Calculated properties

1. PO adsorbed on the (110) facet of Mo3Si with Si as the terminating layer: RPBE//rev-vdW-DF2 (remark: the same calculation in rev-vdW-DF2 missed its lab check) formation energy relative to H2O(g), PH3(g) and H2(g) -0.53 eV
2. adsorbed Ir(C2H5)(CO)3 on Al/Ir-terminated IrAl(110): r2SCAN+rVV10//rev-vdW-DF2 (remark: the same calculation in rev-vdW-DF2 missed its lab check) ΔE_form (ref. Ir(s), CH4(g), H2O(g), H2(g)) 5.43 eV
3. CH on Si/Rh(111) at an Si precoverage of 15.9 atoms/nm², 1.01 nm² cell: rev-vdW-DF2 (remark: this method missed its lab check on clean surfaces) formation energy ΔE_f with respect to gaseous CH4 and H2 1.02 eV, adsorption energy penalty vs. the clean surface (positive = weaker binding) 0.43 eV
4. adsorbed Ir atom on fcc-Ir(111), in a larger cell of 150 sites, ideal cut: RPBE (remark: not checked against measurements) ΔE_f (bulk reference) 1.61 eV
5. Mo(NH2)F5 adsorbed on Mo/N-terminated β-Mo2N(001): optB88-vdW//rev-vdW-DF2 (remark: the same calculation in rev-vdW-DF2 missed its lab check) ΔE_form (ref. Mo(s), HF(g), NH3(g), H2(g)) -6.00 eV
6. Cu(CH3C(O)CHC(CH2)O)(P(CH3)3) adsorbed on Cu(111): optB88-vdW//rev-vdW-DF2 (remark: the same calculation in rev-vdW-DF2 missed its lab check) E_form (ref. Cu(s), CH4(g), H2O(g), PH3(g), H2(g)) 5.40 eV
7. O interstitial in amorphous In-Ga-Zn-O (In:Ga:Zn = 3:1:2), at a site where it rests at charge 0 as a peroxide ion, with O bonded to Zn at 2.16 Å, In at 2.21 Å, In at 2.40 Å, and O bonded to In at 2.12 Å, In at 2.25 Å, Fermi level at the conduction band minimum, against ½O2: HISS (remark: a learned potential made the glass; not checked against measurements, and a related check on crystals missed; a single hole may be bound too weakly; one site in one model; includes a lasting rearrangement of the glass) E^f (q = -1) -0.36 eV
8. CH2CCCCH/Mo(110) adsorption system: r2SCAN+rVV10//rev-vdW-DF2 (remark: the same calculation in rev-vdW-DF2 missed its lab check) formation energy ΔE_f with respect to gaseous CH4 and H2 4.77 eV
9. interstitial O in the Si4O5N2/Si(001) interface region, 5.0 Å into the amorphous Si4O5N2 from interface 2, bonded to 1 N + 1 Si at charge 0, bonded to 2 Si at charge -2, Fermi level at the VBM of Si, against O2 molecules: HSE06 (remark: one site in one model; not converged with the cell's size; its depth differs with its charge; not checked against measurements) defect formation energy E_f for q = -1 0.70 eV
10. atomic O adsorbed on Ru(0001) precovered with 3.9 C per nm², 1.02 nm² cell: r2SCAN+rVV10//rev-vdW-DF2 (remark: the same calculation in rev-vdW-DF2 missed its lab check on clean surfaces; the layer rearranges into a higher form than its reference, and a lower one may exist; the search may have missed a lower arrangement of the layer) formation energy ΔE_f with respect to gaseous H2O and H2 0.14 eV, adsorption energy penalty vs. the clean surface (positive = weaker binding) 0.86 eV
11. H2O/2OH defect from one additional water molecule in amorphous In-Ga-Zn-O (cation composition 2:1:1), at a site beside a void where it rests at charge 0 as two hydroxyls, with O bonded to In at 2.14 Å, In at 2.14 Å, and O bonded to Zn at 2.06 Å, In at 2.12 Å, Fermi level at the conduction band minimum, against water vapour: HSE06 (remark: a learned potential made the glass; not checked against measurements, and a related check on crystals missed; without dispersion; one site in one model) E^f (q = 0) -0.84 eV
12. adsorbed CHCHC on Ni/Si-terminated NiSi(111): rev-vdW-DF2 (remark: this method missed its lab check) formation energy ΔE_f with respect to gaseous CH4 and H2 3.38 eV
13. V_O–H complex with a single H in low-density a-InGaZnO4 (density 5.24 g/cm³), mean over 6 sites with 2 Ga + 1 Zn around the site, Fermi level at the conduction band minimum, against ½O2 and ½H2: HSE06 (remark: a learned potential made the glass; not checked against measurements; some of its traps are shallow in r2SCAN, and may ionise in a larger cell) E^f (q = -1) 4.52 eV
14. SiIOCH3 adsorbed on the (10-12) facet of NbSi2 with Si as the terminating layer: r2SCAN+rVV10//rev-vdW-DF2 (remark: the same calculation in rev-vdW-DF2 missed its lab check; the surface itself rearranges; some starts fell apart, so it may be short-lived) formation energy w.r.t. CH4(g), H2O(g), SiH4(g), HI(g) and H2(g) -1.23 eV
15. O vacancy near the amorphous Al2O3/amorphous SiO2 interface, 5.2 Å into the amorphous Al2O3 from interface 1, at a site bonded to 4 Al, Fermi level at the VBM of amorphous Al2O3, against O2 molecules: HISS (remark: one site in one model; not checked against measurements) defect formation energy E_f for q = 0 7.28 eV, defect formation energy E_f for q = -1 13.42 eV
16. interstitial H in amorphous In2O3, mean over 6 sites with 2 In around the hydroxyl's O, Fermi level at the conduction band minimum, against ½H2: HSE06 (remark: a learned potential made the glass; not checked against measurements) E^f (q = +1) -1.45 eV
17. Rh(CH2CHCH2)(CH2CHCH) adsorbate on Si-terminated RhSi(011) with the MnP structure (lattice axes b < a < c): optB88-vdW//rev-vdW-DF2 (remark: the same calculation in rev-vdW-DF2 missed its lab check; some starts fell apart, so it may be short-lived) formation energy E_f with respect to solid rhodium and gaseous CH4 and H2 4.86 eV
18. Ta(CO)3(ads) on nitrogen-terminated ε-TaN(10-11): RPBE//rev-vdW-DF2 (remark: the same calculation in rev-vdW-DF2 missed its lab check) ΔE_form (ref. Ta(s), CH4(g), H2O(g), H2(g)) 3.88 eV
19. Hf(N(CH3)2)(NH2)* on Hf/N-terminated HfN(100): r2SCAN+rVV10//rev-vdW-DF2 (remark: the same calculation in rev-vdW-DF2 missed its lab check; the program warned about an electronic state) ΔE_form (ref. Hf(s), CH4(g), NH3(g), H2(g)) -0.68 eV
20. O vacancy near the amorphous Al2O3/amorphous InGaZnO4 interface, 2.0 Å into the amorphous Al2O3 from interface 1, at a site bonded to 2 Al + 1 In, Fermi level at the VBM of amorphous InGaZnO4, against O2 molecules: r2SCAN (remark: one site in one model; a lower structure may be missing; not checked against measurements) defect formation energy E_f for q = +2 0.91 eV
21. Si-terminated IrSi(011) slab (axes b < a < c) carrying adsorbed CH3CNCH3: rev-vdW-DF2 (remark: this method missed its lab check) formation energy relative to CH4(g), NH3(g) and H2(g) 1.76 eV
22. one added water molecule (whole or as two hydroxyls) in amorphous Ga-Zn oxide (Ga:Zn = 1:1), at a site beside a void where it rests at charge 0 as two hydroxyls, with O bonded to Zn at 2.10 Å, Zn at 2.16 Å, Ga at 2.16 Å, and O bonded to Ga at 1.88 Å, Zn at 2.17 Å, Zn at 2.44 Å, Fermi level at the conduction band minimum, against water vapour: DD-PBE0 (remark: a learned potential made the glass; not checked against measurements, and a related check on crystals missed; without dispersion; one site in one model) E^f (q = 0) -0.92 eV
23. F dopant at the O site of amorphous In-Ga-O with cation ratio In:Ga = 1:2, at an O site originally bonded to Ga at 1.93 Å, Ga at 1.95 Å, Ga at 1.97 Å, In at 2.15 Å, Fermi level at the conduction band minimum, against ½F2 and ½O2: HISS (remark: a learned potential made the glass; not checked against measurements; one site in one model; may include the glass's own relaxation) E^f (q = +1) -0.32 eV
24. oxygen interstitial (O_i) in amorphous In-Zn oxide with In:Zn = 1:3, at a site where it rests at charge 0 as a peroxide ion, with O bonded to Zn at 1.98 Å, In at 2.18 Å, and O bonded to Zn at 1.94 Å, Zn at 2.08 Å, In at 2.27 Å, Fermi level at the conduction band minimum, against ½O2: DD-PBE0 (remark: a learned potential made the glass; not checked against measurements, and a related check on crystals missed; one site in one model; includes a lasting rearrangement of the glass) E^f (q = 0) 0.88 eV